compound	symmetry	theory	energy of mixing from MgSiN2 and MgSnN2 in the P3m1 structure [meV/atom]
Mg2SnSiN4	Pm	DFT (PBEsol)	-5.863